First-principles data

With r²SCAN, we obtain for InP (F-43m, no. 216) (relaxed (111)[11-2] shear, constant hydrostatic P = 8 GPa, stress and strain measured from the pressurized state) a bond distance r_In–P (bond with the largest elongation, shear strain 17.5%) of 2.494 angstrom, a bond distance r_In–P (bond with the largest elongation, shear strain 21%) of 2.498 angstrom, a bond distance r_In–P (bond with the largest elongation, shear strain 24.5%) of 2.503 angstrom, a bond distance r_In–P (bond with the largest elongation, shear strain 28%) of 2.508 angstrom, a bond distance r_In–P (bond with the largest elongation, shear strain 31.5%) of 2.514 angstrom and a bond distance r_In–P (bond with the largest elongation, shear strain 35%) of 2.519 angstrom.